First-principles data

| Compound | Space group | System | Method | Remark | Result |
|---|---|---|---|---|---|
| m-hafnia | - | point defect As(O), charge state -1, at the O site coordinated by 3 Hf at 2.04–2.14 Å | r²SCAN | - | mean QTAIM charge q(O) of 2 atoms 2.9 Å from the centre of the defect -1.35 e; q_Bader(O) for one atom 3.0 Å from the defect center -1.30 e; q_Bader(Hf) for one atom 3.1 Å from the defect center 2.63 e; q_Bader(O) for one atom 3.1 Å from the defect center -1.35 e; mean QTAIM charge q(O) of 2 atoms 3.2 Å from the centre of the defect -1.30 e; q_Bader(O) for one atom 4.7 Å from the defect center -1.30 e |
| clean α-Al2O3(0001) surface | - | surface O atom (bonded to 5 Al; 2.2 Å below the adsorbate-free surface's top heavy atom) beside reacted ZnMe2 (split into CH3Zn (on O) and CH3 (on Al)), at a coverage of 0.73/nm² | r2SCAN on r2SCAN+rVV10 geometries | other products may be lower | ground-state Bader charge of O -1.70 e; Q_Bader of O (final state, incl. core-hole charge) -0.99 e |
| low quartz (silicon dioxide) | - | point defect N(i), net charge -1 e | r²SCAN | - | q_Bader(O) for one atom 0.7 Å from the defect center -0.92 e; q_Bader(Si) for one atom 2.0 Å from the defect center 3.19 e; q_Bader(Si) for one atom 2.1 Å from the defect center 3.19 e; q_Bader(Si) for one atom 2.3 Å from the defect center 3.24 e; q_Bader(O) for one atom 2.6 Å from the defect center -1.62 e; q_Bader(O) for one atom 2.7 Å from the defect center -1.62 e |
| bare amorphous InGaZnO4 | - | O atom (bonded to H and C; donating an H bond to O) of intact adsorbed acetic acid, coverage 0.86 per nm² | r2SCAN on r2SCAN+rVV10 geometries | one small patch, and a learned potential made the glass; at best metastable, as a reacted form is lower | ground-state Bader charge of O -1.24 e; Q_Bader of O (final state, incl. core-hole charge) -0.71 e; core-hole-induced increase in the adsorbate's Bader electron count (overestimates CT) 0.19 |
| clean CoSi2(111) with the surface stacking sequence Si/Co/Si | - | O atom (in C4CoO4; bonded to C, and to Si of the surface) of reacted Co2(CO)8 (split into 2 × C4CoO4 (on Co and Si)), at a coverage of 0.91/nm² | r2SCAN on r2SCAN+rVV10 geometries | other products may be lower | ground-state Bader charge of O -1.32 e; Q_Bader of O (final state, incl. core-hole charge) -0.83 e; core-hole-induced increase in the adsorbate's Bader electron count (overestimates CT) 0.82 |
| bare monoclinic ZrO2(-111) | - | surface O atom (bonded to H and 2 Zr; 0.1 Å above the adsorbate-free surface's top heavy atom) beside reacted H2S (split into SH (on Zr) and H (on O)), coverage 0.75 per nm² | r2SCAN on r2SCAN+rVV10 geometries | other products may be lower | ground-state Bader charge of O -1.33 e; Q_Bader of O (final state, incl. core-hole charge) -0.84 e |
| monoclinic gallium(III) oxide | - | F(O)-C(O) pair, net charge -1, at one O lattice position having 4 Ga atoms 1.87 to 2.07 Å away and another having 3 Ga atoms 1.84 to 1.94 Å away | r²SCAN | - | mean QTAIM charge q(O) of 2 atoms 3.7 Å from the centre of the defect -1.29 e; mean QTAIM charge q(O) of 2 atoms 3.8 Å from the centre of the defect -1.30 e; mean QTAIM charge q(O) of 2 atoms 3.9 Å from the centre of the defect -1.31 e; q_Bader(O) for one atom 4.3 Å from the defect center -1.31 e |
| NbAl3 (niobium trialuminide) | I4/mmm | point defect O(i), lowest-energy site, O coordinated by 5 Al and 1 Nb | r²SCAN | - | QTAIM atomic charge q(O) -1.89 e; O Bader volume 11.5 Å³ |